DFT results

PbHfO3 in Amm2, #38, (100) biaxial strain, ε = +1.2% by r²SCAN → distance from O to its farthest first-shell neighbor 2.203 Å, out-of-plane strain normal to (100) -0.773 %
Sr2HfTiO6 in Pmm2, #25, +2% uniaxial deformation along [010] by PBEsol → distance from O to its farthest first-shell neighbor 2.102 Å, avg. transverse strain ε_T -0.482 %
AuCr2GaO4 in C2/m, #12, (001) biaxial strain, ε = -2% by PBEsol (remark: not the ground state) → distance from O to its farthest first-shell neighbor 2.080 Å, out-of-plane strain normal to (001) 1.883 %
InCu3O2 in P2, #3, (001) biaxial strain, ε = +3.6% by PBE → distance from O to its farthest first-shell neighbor 1.903 Å, out-of-plane strain normal to (001) -6.040 %